The (100) surface of AgAl6 (space group C2/m) (4.3 Å film) was studied in DFT (PBEsol), where its work function Φ equals 4.45 eV.
Within DFT (PBEsol), orthorhombic OsB₂ (remark: doubtful: it includes the strain energy of another functional's geometry) is found to have a formation energy per atom of -0.23 eV per atom.
LiH (110) (space group Fm3̄m, #225) (8.5-Å-thick slab) was studied in MACE-MPA-0 (machine-learned potential), where its E_surf equals 0.93 J m-2.
The (100) surface of MgGaN (space group P4/nmm) (6.3 Å film) was studied in DFT (PBEsol), where its work function Φ equals 3.71 eV.
Ta₃CN₂ (010) (space group Amm2, #38) (4.6-Å-thick slab) was studied in PET-OMat-S (machine-learned potential), where its E_surf equals 2.73 J m-2.
Within hybrid DFT (HSE06), neutral antisite antimony on the bismuth sublattice (SbBi) in a sheet of BiSbSeTe₂ (supercell of 35 atoms) (remark: doubtful) is found to have an IP of 5.56 eV.
TiIrSi2 (space group Pmc21) was studied in DFT (r2SCAN), where its density of states N(E) averaged over approximately E_F ± 0.2 eV equals 0.558 states/eV per atom.
Within HSE06@PBE, a two-dimensional structure of Bi₂Sb₂SeTe₅ (space group Pm, #6) (2-layer slab) (remark: doubtful) is found to have a CBM depth below vacuum of 4.10 eV.
Within DFT (PBEsol), a gallium atom occupying a silicon lattice site (GaSi) (3-fold site) in Si₂CGe (space group R3m, #160) (on 1 of 14 sublattice sites) is found to have a substitution energy E_sub of -0.92 eV.
Within hybrid DFT (HSE06), S substituting for Cl in Cs4ZnCl6 (space group Im-3m) (1 in 18) is found to have a computed largest energy gap near the Fermi level of 2.512 eV, a computed HOMO-LUMO gap of 1.846 eV, a total spin magnetic moment of the cell of 1 μ_B and a highest spin magnetic moment among all atomic sites of 0.515 μ_B.
CsCl-type NiAl was studied in DFT (PBEsol), where its formation energy per atom equals -0.68 eV per atom. Experiment gives it a formation enthalpy of -118 kJ/mol (β′, 298 K).
Within DFT (PBE), a neutral Ba vacancy in Ba2TiPbO6 (space group Fm-3m) (30-atom cell) is found to have a total spin magnetic moment of the cell of 1.927 μ_B and a highest spin magnetic moment among all atomic sites of 0.159 μ_B.
Ga-I (100) (4.5-Å-thick slab) was studied in DFT (PBEsol), where its avg. NN distance r_NN equals 2.520 Å, its film thickness t from the outermost nuclear positions equals 2.316 Å and its shortest interatomic contact equals 2.520 Å.
A neutral lithium vacancy (VLi) in LiMg₂Ga (space group Fm3̄m, #225) (pure-element reservoirs, 32-atom supercell) was studied in PET-MAD-S 1.6 (machine-learned potential), where its ΔE_f equals 0.02 eV.
NaLiAsPN₄ (100) (space group I4̄, #82) (4.9-Å-thick slab) was studied in DFT (PBEsol), where its avg. NN distance r_NN equals 1.789 Å, its film thickness t from the outermost nuclear positions equals 4.089 Å and its shortest interatomic contact equals 1.603 Å.
Within DFT (PBEsol), AsP (112̄0) (space group R3m, #160) (5.4-Å-thick slab) is found to have an avg. NN distance r_NN of 2.275 Å, a film thickness t from the outermost nuclear positions of 3.419 Å and a shortest interatomic contact of 2.178 Å.
Within DFT (r2SCAN), a neutral aluminum vacancy (VAl) (site 1 of 2) in TiNbRu₄Al₂ (space group P4/mmm, #123) (supercell of 32 atoms) is found to have a mean radial shift ⟨Δr⟩ of the defect's first neighbours (negative if inward) of 0.001 Å and a largest displacement of a host atom of 0.043 Å.
A gold atom occupying a cadmium lattice site (AuCd) in alpha-CdIn₂Se₄ (on 1 of 4 sublattice sites) was studied in PET-OMat-S (machine-learned potential), where its substitution energy E_sub equals 1.85 eV.
Within DFT (r2SCAN), PtNiSi₂ (010) (space group Pmn2₁, #31) (16.2-Å-thick slab) is found to have a work function Φ of 4.99 eV.
Within LAK, Ti₇Nb₃Si₆ (space group P6̄2m, #189) is found to have a density of states N(E) averaged over approximately E_F ± 0.4 eV of 0.772 states/eV per atom.
Within DFT (PBE), the (010) surface of AgInSn (space group Amm2) (5.2 Å film) is found to have a work function Φ of 4.06 eV.
Within LDA (VWN), Cl substituting for S in Li2SrGeS4 (space group I-42m) (under +0.8% of biaxial strain in the (001) plane, 25% Cl) (remark: doubtful: the moment doesn't fit the electron count, so bands are partly filled on this k-mesh) is found to have a total spin magnetic moment of the cell of 0.847 μ_B and a highest spin magnetic moment among all atomic sites of 0.170 μ_B.
Within optB88-vdW, a neutral carbon vacancy (VC) (next to 2 Hf and 3 Ta) in TaHfC₂ (space group P6̄m2, #187) (pure-element reservoirs, 32-atom supercell) (remark: doubtful: it includes the strain energy of another functional's geometry) is found to have a ΔE_f of 2.85 eV.
Within PET-OMat-S (machine-learned potential), the (110) surface of SiO2 (space group C2221) (8.8 Å film) is found to have an E_surf of 1.52 J m-2. In the lab, SiO2 (amorphous, fused silica) shows a mean surface energy of 0.3 J/m² (approximate, solid-vapour).
Within DFT (PBE), a neutral Si-on-Li antisite (11-fold site) in Li2Si (space group R-3m) (24-atom cell, Si-rich) is found to have a ΔE_f of 0.83 eV.
TaNb₅Fe₇ (space group R3m, #160) was studied in SevenNet-l3i5 (machine-learned potential), where its formation energy per atom equals -0.18 eV per atom.
A two-dimensional structure of CdZnCl₄ (space group C2/m, #12) (1L) was studied in MACE-MPA-0+D3(BJ) (machine-learned potential), where its energy of cleavage equals 0.21 J m-2.
Within DFT (PBE), Ti₂TaWN₂ (110) (space group P4mm, #99) (8.6-Å-thick slab) (remark: doubtful: it includes the strain energy of another functional's geometry) is found to have an E_surf of 1.38 J m-2.
Within SevenNet-l3i5 (machine-learned potential), KLiTaNbO₆ (space group F4̄3m, #216) (remark: doubtful: the cell and its end members may not have kept one structure) is found to have an energy relative to the composition-weighted average of K₂TaNbO₆ and Li₂TaNbO₆ in their Fm3̄m forms of 4.552 meV per atom.
Within DFT (PBEsol), Ge₂Sn₃Si₃ (space group R3m, #160) is found to have an elastic stiffness c33 of 128.6 GPa, an elastic stiffness c44 of 34.95 GPa and a highest zone-center phonon frequency of the computed cell of 373.6 cm^-1.
VWN₂ (space group Imm2, #44) was studied in r2SCAN+SOC, where its density of states N(E) averaged over approximately E_F ± 0.2 eV equals 0.496 states/eV per atom and its average Fermi velocity equals 3.936 10⁵ m/s.
Within DFT (PBEsol), Nb₄C₃ (space group Fmmm, #69) is found to have a computed band gap of 0.00 eV.